Computed values

titanium disulfide in #141, Pd incorporated on the Ti sublattice (PdTi), on 1 of 8 sublattice sites
functional: hybrid DFT (HSE06)
computed gap between filled and empty levels: 0.191 eV

AgCu2AsS4 in #121, neutral S-on-As antisite defect (SAs), 40-atom simulation cell
functional: DFT (LDA)
computed gap between filled and empty levels: 0.000 eV

InAlS2 in #46, Ge incorporated on the Al sublattice (GeAl), on 1 of 8 sublattice sites
functional: hybrid DFT (HSE06)
computed gap between filled and empty levels: 0.572 eV
net spin moment of the cell: 1 μB
largest spin moment on one atom: 0.174 μB

SrUSe2O8 in #2, F incorporated on the O sublattice (FO) (site 5 of 8), on 1 of 16 sublattice sites
functional: HISS
computed gap between filled and empty levels: 3.068 eV
net spin moment of the cell: 1 μB
largest spin moment on one atom: 0.151 μB

Ge6SSe4Te in #1, neutral Cu interstitial (Cu_{i}), 24-atom simulation cell
functional: DFT (LDA)
computed gap between filled and empty levels: 0.000 eV

Hg2Zn2Se3Te in P-4m2, neutral F interstitial, 32-atom cell
functional: DFT (LDA)
computed gap between filled and empty levels: 0.000 eV

Mg3Nb6O11 in #164, vanadium incorporated on the Mg sublattice (4-fold site), on 1 of 6 sublattice sites
functional: DFT-PBEsol
remark: doubtful: the moment doesn't fit the electron count, so bands are partly filled on this k-mesh
computed gap between filled and empty levels: 0.000 eV

GeSi3 in #156, neutral vacancy on the Si sublattice (VSi) (site 3 of 6), 32-atom simulation cell
functional: hybrid DFT (HSE06)
computed gap between filled and empty levels: 0.000 eV

In4TeSe2S in #6, Ge incorporated on the In sublattice (GeIn) (site 4 of 8), on 1 of 16 sublattice sites
functional: rVV10
remark: doubtful: the moment doesn't fit the electron count, so bands are partly filled on this k-mesh
computed gap between filled and empty levels: 0.000 eV

Cu2HgGeS3Se in #8, Cd incorporated on the Hg sublattice (CdHg), on 1 of 4 sublattice sites
functional: DFT-PBEsol
computed gap between filled and empty levels: 0.064 eV

AgGeAsO5 in #15, neutral vacancy on the Ge sublattice (VGe), 32-atom simulation cell
functional: DD-RSH-CAM
computed gap between filled and empty levels: 3.441 eV
net spin moment of the cell: 0.000 μB
largest spin moment on one atom: 0.601 μB

In3AlAs2Sb2 in P1, neutral Sb-on-In antisite (site 2 of 3), 32-atom cell
functional: hybrid DFT (HSE06)
computed gap between filled and empty levels: 0.199 eV

K2NiBr5 in #107
functional: HISS
computed gap between filled and empty levels: 0.861 eV
largest spin moment on one atom: 1.289 μB

Ag2Te2Se in #2, neutral vacancy on the Te sublattice (VTe) (3-fold site), 30-atom simulation cell
functional: optB88-vdW
computed gap between filled and empty levels: 0.000 eV

SnGeBi2Se5 in Cm, Sb substituting for Sn, 1 in 4
functional: hybrid DFT (HSE06)
computed gap between filled and empty levels: 0.000 eV

Ti3Ni4Ge2Si2 in #12, Zn incorporated on the Ni sublattice (ZnNi), on 1 of 12 sublattice sites
functional: DFT-PBEsol
computed gap between filled and empty levels: 0.000 eV

CdHg3ZnSe5 in Imm2, Cl substituting for Se (site 4 of 5), 1 in 15
functional: DFT-PBEsol
computed gap between filled and empty levels: 0.000 eV

beryllium oxide in #136, Pt incorporated on the Be sublattice (PtBe), with 6.25% platinum
functional: B3LYP
computed gap between filled and empty levels: 2.424 eV
net spin moment of the cell: 2 μB
largest spin moment on one atom: 1.121 μB

MgCd6HgTe8 in #6, Bi incorporated on the Te sublattice (BiTe) (site 7 of 8), on 1 of 16 sublattice sites
functional: hybrid DFT (HSE06)
computed gap between filled and empty levels: 0.000 eV

kesterite Cu2ZnSnSe4 in I-4, Zr substituting for Cu (site 2 of 2), 1 in 10
functional: DFT-PBEsol
computed gap between filled and empty levels: 0.000 eV

Li2MoOF5 in #8
functional: hybrid DFT (HSE06)
computed gap between filled and empty levels: 3.345 eV
largest spin moment on one atom: 0.936 μB

InGa2Al5N8 in #25, neutral vacancy on the N sublattice (VN) (site 2 of 6), 32-atom simulation cell
functional: hybrid DFT (HSE06)
computed gap between filled and empty levels: 0.000 eV

ZrSHCl in #160, neutral vacancy on the Cl sublattice (VCl), 28-atom simulation cell
functional: DD-RSH-CAM
computed gap between filled and empty levels: 1.131 eV
net spin moment of the cell: 1 μB
largest spin moment on one atom: 0.139 μB

Ba2Zn2AsSbF2 in #99, Ga incorporated on the Zn sublattice (GaZn), on 1 of 8 sublattice sites
functional: DFT (r2SCAN)
computed gap between filled and empty levels: 0.000 eV